formula & symmetry & case & method & remark & result \\
\hline
hexagonal titanium aluminum nitride (Ti$_{2}$AlN) & P6$_{3}$/mmc & F at a vacancy trap on the Ti sublattice, F coordinated by 1 Al and 2 Ti, vacancy formation energy included, F from HF releasing H$_{2}$, removed Ti referenced to elemental Ti & r2SCAN & not checked against measurements & solution energy (without zero-point energy) 2.80 eV; solution energy (with zero-point energy) 2.76 eV \\
orthorhombic titanium monosilicide & Pnma & bismuth substitutional on silicon ($\mathrm{Bi_{Si}}$), rich limits from the elemental reference phases or the onset of spontaneous vacancy formation, neglecting secondary compound phases & r2SCAN & not checked against measurements & solution energy (Ti-rich, Bi from bulk Bi) 1.83 eV; solution energy (Si-rich, Bi from bulk Bi) 3.44 eV \\
MoN & Pnma & Li on Mo's site, rich limits set by the pure elements or spontaneous vacancies, ignoring other compounds & PBEsol on r2SCAN geometries & not checked against measurements; the perfect host can distort, which makes this less sure & solution energy (Mo-rich, Li from bulk Li) -0.74 eV; solution energy (N-rich, Li from bulk Li) -1.81 eV \\
cubic trimolybdenum silicide & Pm$\bar{3}$n & interstitial lithium atom ($\mathrm{Li_{i}}$) & PBEsol on r2SCAN geometries & not checked against measurements & solution energy (against bulk Li) 5.17 eV \\
TiSi2 & Fddd & Ir on Ti's site & r2SCAN & not checked against measurements & solution energy (against bulk Ir and bulk Ti) 0.72 eV \\
TiC & Fm-3m & Rh on Ti's site & PBEsol on r2SCAN geometries & not checked against measurements & solution energy (against bulk Rh and bulk Ti) 3.69 eV \\
extra Ge atom in organosilicate glass (SiCOH), CH$_{2}$ bridge fraction 25% & - & +1 charge state, Fermi level at the middle of the gap, averaged over supercells using the most stable site in each & r2SCAN+rVV10 on r2SCAN geometries & not checked against measurements; the glass is a bond-switching model & solution energy (against bulk Ge) 3.24 eV; solution energy (against a free Ge atom) -0.82 eV \\
hexagonal vanadium aluminium carbide & P6$_{3}$/mmc & zinc substitutional on aluminum ($\mathrm{Zn_{Al}}$) & r2SCAN & not checked against measurements & solution energy (against bulk Zn and bulk Al) 0.55 eV \\
orthorhombic zirconium disilicide & Cmcm & bismuth substitutional on zirconium ($\mathrm{Bi_{Zr}}$), rich limits from the elemental reference phases or the onset of spontaneous vacancy formation, neglecting secondary compound phases & optB86b-vdW on r2SCAN geometries & not checked against measurements & solution energy (Zr-rich, Bi from bulk Bi) 5.54 eV; solution energy (Si-rich, Bi from bulk Bi) 3.53 eV \\
orthorhombic dinickel silicide & Pnma & interstitial rhodium atom ($\mathrm{Rh_{i}}$) & optB86b-vdW on r2SCAN geometries & not checked against measurements; it pushes an atom of Ni off its site & solution energy (against bulk Rh) 2.51 eV \\
cubic trinickel aluminide & Pm$\bar{3}$m & interstitial phosphorus atom ($\mathrm{P_{i}}$), lowest-energy site, P coordinated by 6 Ni, P from PH$_{3}$ with H$_{2}$ released & PBEsol on rescaled r2SCAN geometries & not checked against measurements; run without spin, though r2SCAN would give the crystal moments & solution energy (without zero-point energy) 0.04 eV; solution energy (with zero-point energy from r2SCAN) -0.11 eV \\
Pd2Si & P-62m & interstitial Ge & RPBE on r2SCAN geometries & not checked against measurements & solution energy (against bulk Ge) 0.23 eV \\
IrSi & Pnma & interstitial Ge & RPBE on r2SCAN geometries & not checked against measurements; a lower, disordered structure isn't counted; it pushes an atom of Si off its site & solution energy (against bulk Ge) 2.33 eV \\
hexagonal pentatitanium trisilicide & P6$_{3}$/mcm & interstitial argon atom ($\mathrm{Ar_{i}}$), most favorable site, Ar coordination: 6 Ti, reference state: Ar(g) & RPBE on rescaled r2SCAN geometries & not checked against measurements & solution energy (without zero-point energy) 5.38 eV; solution energy (with zero-point energy from r2SCAN) 5.42 eV \\
cubic hafnium(III) nitride & Fm$\bar{3}$m & I at a vacancy trap on the N sublattice, I neighboring 6 Hf and 12 N, vacancy creation included, reference states: I2(g) for added I, elemental nitrogen for removed N & RPBE on rescaled r2SCAN geometries & not checked against measurements; the small cell strains the trapped impurity, raising its energy & solution energy (without zero-point energy) 10.85 eV; solution energy (with zero-point energy from r2SCAN) 10.89 eV \\
hexagonal zirconium boride & P6/mmm & Cl at a vacancy trap on the Zr sublattice, Cl neighboring 4 B and 2 Zr, vacancy creation included, reference states: Cl$_{2}$(g) for added Cl, elemental zirconium for removed Zr & r2SCAN & not checked against measurements & solution energy (without zero-point energy) 9.05 eV; solution energy (with zero-point energy) 9.08 eV \\